Simulation summary

Cs3SnF5 (Pm), metal: Ca | DFT (r2SCAN) | reduction potential vs. Ca: 2.58 V | theoretical Ca capacity of the first reduction plateau: 88 mAh/g